First-principles data

Task: estimate the r2SCAN+rVV10 result for BiSb(PO4)2 in No. 6.
Answer: volume per atom 13.3 Å3/atom

Task: estimate the r2SCANh result for Ga11Al12Ge2As23 in No. 156.
Answer: volume per atom 22.8 Å3/atom

Q: What does r²SCAN give for ScV2N in No. 129?
A: The volume per atom is 12.7 Å3/atom.

Q: What does r2SCAN+D4 give for La12H(NH)(NH2)3As10 in No. 1?
A: The volume per atom is 21.7 Å3/atom.

Task: estimate the r2SCAN+rVV10 result for LiTlBa2Mg4Mo2O8(PO4)4 in R3.
Answer: volume per atom 12.5 Å3/atom

Q: What does HSE06 give for MgAlAsTe in No. 33?
A: The volume per atom is 27.9 Å3/atom.

Task: estimate the r2SCAN+U+rVV10 result for NaNiCoO4 in No. 12.
Answer: volume per atom 10.4 Å3/atom

Task: estimate the r²SCAN result for TiNi6Pt4ZnAl8 in No. 82.
Answer: volume per atom 13.0 Å3/atom

Task: estimate the r2SCAN+rVV10 result for RbGa2Al5O2N6 in No. 36.
Answer: volume per atom 11.7 Å3/atom

Task: estimate the HSE06+D3 result for Nb2Mo3S8Cl2 in R3m.
Answer: volume per atom 17.2 Å3/atom

Task: estimate the HSE06+D3 result for BaIn2SiSeS5 in No. 144.
Answer: volume per atom 24.6 Å3/atom

Q: What does r²SCAN give for YAl2 in Fd-3m?
A: The volume per atom is 20.2 Å3/atom.

Q: What does r²SCAN give for Mg11Ti3O14 in R3?
A: The volume per atom is 9.5 Å3/atom.

Task: estimate the r²SCAN result for AgCd8 in No. 139.
Answer: volume per atom 20.9 Å3/atom

Q: What does r²SCAN give for TlCo2PtO6 in No. 63?
A: The volume per atom is 14.2 Å3/atom.

Task: estimate the r²SCAN result for Ni3BeSi2 in P-3m1.
Answer: volume per atom 10.2 Å3/atom